- orthorhombic PTaO$_{4}$ in Cmcm: SevenNet-0 (machine-learned potential) lowest zone-center optical phonon frequency (negative if imaginary) 113.7 cm-1
- trigonal MgCdZnS$_{3}$ in P3m1: PET-OMAD-S (machine-learned potential) lowest zone-center optical phonon frequency (negative if imaginary) 49.99 cm-1
- L10 PdZn in P4/mmm, uniaxial [001] strain of -1.6%: rVV10 lowest zone-center optical phonon frequency (negative if imaginary) 166.1 cm-1
- VRu2TaO8 in Cmm2: SevenNet-0 (machine-learned potential) lowest zone-center optical phonon frequency (negative if imaginary) 96.11 cm-1
- rhombohedral AgHF$_{2}$ in R-3m, P = 8 GPa: PBEsol lowest zone-center optical phonon frequency (negative if imaginary) 52.11 cm-1, direction-averaged optical dielectric constant 3.565
- trigonal Al$_{3}$NP$_{2}$ in P3m1, (0001) biaxial strain, ε = -3%: SevenNet-l3i5+D3(BJ) (machine-learned potential) lowest zone-center optical phonon frequency (negative if imaginary) 60.39 cm-1
- hexagonal HgS in P6$_{3}$mc: CHGNet 0.3.0 (machine-learned potential) lowest zone-center optical phonon frequency (negative if imaginary) 22.26 cm-1
- 2H-CuAlO$_{2}$, uniaxial [0001] strain of -4.5%: rigid-ion Morse (force field) lowest zone-center optical phonon frequency (negative if imaginary) -160.9 cm-1